First-principles data

reaction Al(N(CH3)2)3Cl* → Al(N(CH3)2)2Cl* + N(CH3)2* on Al-terminated γ-TiAl(110); RPBE//rev-vdW-DF2; transition-state energy relative to the adsorbed reactant: 0.57 eV
H atom transfer from adsorbed AlH(CH3)2 to the Al-terminated RuAl(100) surface, leaving Al(CH3)2*; optB88-vdW//rev-vdW-DF2 (remark: the same calculation in rev-vdW-DF2 missed its lab check); transition-state energy relative to the adsorbed reactant: 1.05 eV; apparent activation barrier, referenced to the gas-phase reactant: -0.92 eV
CHCCHC* → 2 CHC* on Ir(211); r2SCAN+rVV10//rev-vdW-DF2 (remark: the same calculation in rev-vdW-DF2 missed its lab check); transition-state energy relative to the adsorbed reactant: 1.43 eV
CH3* → CH2* + H* on Mo(110); rev-vdW-DF2 (remark: this method missed its lab check); transition-state energy relative to the adsorbed reactant: 0.65 eV
the reaction Al(N(CH3)2)Cl2* → Al(N(CH3)2)Cl* + Cl* on Al/Ir-terminated IrAl(110); RPBE//rev-vdW-DF2; transition-state energy relative to the adsorbed reactant: 0.26 eV; apparent activation barrier, referenced to the gas-phase reactant: -0.93 eV
H atom transfer from adsorbed CHNH2 to the Si-terminated NiSi2(111) surface, leaving CHNH*; r2SCAN+rVV10//rev-vdW-DF2 (remark: the same calculation in rev-vdW-DF2 missed its lab check); transition-state energy relative to the adsorbed reactant: 0.78 eV
reaction TaCp(CO)4* → Ta(CO)4* + (Cp)* on Si-terminated TaSi2(10-12); rev-vdW-DF2 (remark: this method missed its lab check; the surface itself rearranges; DFT didn't follow the whole path); transition-state energy relative to the adsorbed reactant: 1.13 eV; apparent activation barrier, referenced to the gas-phase reactant: -0.05 eV
reaction Ru(PhEt)(chd)* → Ru(chd)* + PhEt* on Ru(0001) precovered with 0.6 PhEt per nm², 1.59 nm² cell, PhEt: ethylbenzene, chd: 1,3-cyclohexadiene; optB88-vdW//rev-vdW-DF2 (remark: the same calculation in rev-vdW-DF2 missed its lab check on clean surfaces' barriers; DFT didn't follow the whole path); transition-state energy relative to the adsorbed reactant: 0.97 eV
CH3NCH* → CH3N* + CH* on the Si-terminated (10-11) surface of hexagonal MoSi2; rev-vdW-DF2 (remark: this method missed its lab check; the barrier may be too low, as DFT didn't follow the whole path); transition-state energy relative to the adsorbed reactant: 1.13 eV
the reaction CH3CH* → CH3* + CH* on Cu(111); RPBE//rev-vdW-DF2; transition-state energy relative to the adsorbed reactant: 1.40 eV
fragmentation of adsorbed Ta(CO)3 into Ta(CO)2 and CO adspecies on Al-terminated Al3Ta(110); rev-vdW-DF2 (remark: this method missed its lab check); transition-state energy relative to the adsorbed reactant: 1.48 eV
CH3C_ads → CH3_ads + C_ads step on Si-terminated TiSi2(111) with the C54 structure; rev-vdW-DF2 (remark: this method missed its lab check); transition-state energy relative to the adsorbed reactant: 1.25 eV
the reaction Rh(CH3C(O)CHC(CH2)O)(acac)2* → Rh(acac)2* + CH3C(O)CHC(CH2)O* on Si-terminated MnP-type RhSi(011) (axes b < a < c), acac: acetylacetonate; rev-vdW-DF2 (remark: this method missed its lab check; the barrier may be too low, as DFT didn't follow the whole path; the saddle is mainly another motion than the bond's breaking); transition-state energy relative to the adsorbed reactant: 1.17 eV
surface reaction CO2_ads → CO_ads + O_ads on Al3Sc(111), Al/Sc termination; r2SCAN+rVV10//rev-vdW-DF2 (remark: the same calculation in rev-vdW-DF2 missed its lab check); transition-state energy relative to the adsorbed reactant: 0.37 eV; apparent activation barrier, referenced to the gas-phase reactant: -0.95 eV
RhH(CO)2* → Rh(CO)2* + H* on Rh(111); r2SCAN+rVV10//rev-vdW-DF2 (remark: the same calculation in rev-vdW-DF2 missed its lab check; the slab's lower magnetic state isn't used); transition-state energy relative to the adsorbed reactant: 0.20 eV
reaction Ti(N(CH3)2)(NH3)* → Ti(N(CH3)2)* + NH3* on N/Ti-terminated TiN(100); optB88-vdW//rev-vdW-DF2 (remark: the same calculation in rev-vdW-DF2 missed its lab check); transition-state energy relative to the adsorbed reactant: 0.93 eV